Computed values

Boltzmann equation in r2SCAN+rVV10 predicts that AgTe$_{4}$ (space group C2, no. 5) (temperature: 300) has an average phonon broadening relative to mode frequency at 300 K from the BTE with the r2SCAN functional of 10.98 %.